1. PtNi2Y6 (space group Immm, No. 71): r2SCAN formation energy per atom -0.47 eV/atom